BaReH9 (#194) by r²SCAN shifted to the HSE06 gap → long-wavelength refractive index 1.92, optical dielectric constant 3.69, real part of the complex refractive index at 589 nm 1.96, birefringence Δn at long wavelengths 0.047, optical birefringence at 589 nm 0.053, constringence 34
C12H13NO3 (#4) by r²SCAN+rVV10 → cell volume per atom 8.7 Å³/atom